Calculated properties

crystal & system & functional & remark & ICOHP_avg,before of retained Ru–Ru back bonds for surface Ru that ends up bonded to 1 added F [eV] & mean ICOHP of remaining ruthenium–ruthenium back bonds after the modification at surface Ru attached to 1 added F [eV] \\
\hline
Ru(10$\bar{1}$0) + 6.5 F/nm² (adsorbed on the bare surface) & 0.92 nm² surface cell & r2SCAN+rVV10 & from a provisional projection; its electronic state is in doubt; r2SCAN+rVV10's magnetism here may be an artefact & -1.64 & -1.59 \\